Computed values

RPBE gives Cu at the Si position in tungsten disilicide [#139] (remark: not checked against measurements) a relative formation energy of Cu (most stable site = 0) under extreme W-rich conditions, at which a native defect forms at no energy cost of 0.00 eV, a relative formation energy of Cu (most stable site = 0) under extreme Si-rich conditions, at which a native defect forms at no energy cost of 1.99 eV and a defect formation energy relative to the lowest-energy Cu site, with chemical potentials halfway between their extremes of 0.00 eV. r²SCAN gives an O atom (bonded to 2 In, 1 Ga and 1 Zn; 3.41 Å from the defect) at interstitial H (charge -1; as a hydroxyl; nearest metals Ga at 2.3 Å, Ga at 2.4 Å, Ga at 3.0 Å, Ga at 3.0 Å and Ga at 3.1 Å) in InGaZnO4 in a low-density amorphous state at 5.53 g/cm³ (remark: not checked against measurements; a learned potential made the glass; metals trap two of the electrons, and in HSE06 such forms are almost never as stable as charge +1; includes a lasting rearrangement of the glass; without the cell's charged background, about 0.2 eV higher per unit of positive charge; with the core hole its sign may differ) an O 1s binding energy shift without final-state effects, relative to the O average in the defect-free film of 0.05 eV and an O 1s binding energy shift in the initial-state approximation, relative to the same atom without the defect of 0.77 eV. RPBE//r2SCAN+rVV10 gives the reaction N-H* + AlMe3 → N-AlMe2* + CH4 (first ligand exchange) on β-Si3N4 (0001) surface with NH2 and NH densities of 6.0 and 6.0 nm⁻², respectively (1.50 nm² simulation cell) (remark: r2SCAN+rVV10 missed its lab check on barriers) an activation barrier relative to the adsorbed state of 1.13 eV, a saddle-point energy relative to the separated reactants of 0.64 eV and a reverse barrier height with respect to the products in their adsorbed state of 1.35 eV. HSE06 predicts that a Si vacancy close to the interface of a Si0.5Ge0.5 epilayer pseudomorphically strained to Si(001) (site with 4 bonded Si neighbours, 2.0 Å into Si from interface 1) (remark: one site in one model; a metastable level; a nearby site is lower; a lower state of another sort isn't counted; this method missed its lab check) has a vertical charge transition level above the Si0.5Ge0.5 VBM (charge 0 → -1) of 0.42 eV, an E_relax after vertical transition (0 → -1) of 0.20 eV, a vertical charge transition level above the Si0.5Ge0.5 VBM (charge -1 → 0) of 0.08 eV, an E_relax after vertical transition (-1 → 0) of 0.14 eV and a configuration-coordinate difference ΔQ between the 0 and -1 charge states of 2.9 amu^½ Å. r2SCAN+rVV10 predicts that ZrO2 in space group Pca2₁ (No. 29) ((001)-oriented film under -2% epitaxial (biaxial) strain, coherent polarization switching through the tetragonal phase) (remark: this method missed its lab check; real films switch at far lower fields) has an intrinsic coercive field from the maximum slope of the switching path, forward of 11.9 MV/cm and a homogeneous-switching coercive field from the path's steepest slope, backward of 12.0 MV/cm. ωB97M-V//ωB97X-D3(BJ) gives the reaction BN⁻(g) → N(g) + B⁻(g) (parent molecule: boron mononitride) (remark: not checked against measurements) an energy change on dissociation at 0 K of 7.17 eV. rev-vdW-DF2 predicts that the surface reaction CCCHCO_ads → CHCC_ads + CO_ads on CoSi2(111), Si termination (remark: this method missed its lab check) has a reaction barrier measured from the adsorbed reactant of 1.04 eV. HISS gives the O self-interstitial in sapphire (alumina) (M_tot = 1 μ_B at q = +1, M_tot = 0 μ_B at q = 0) a configuration-coordinate difference ΔQ between the q = +1 and q = 0 equilibrium geometries of 3.81 amu^½ Å and a max. atomic displacement, +1/0 of 0.51 Å.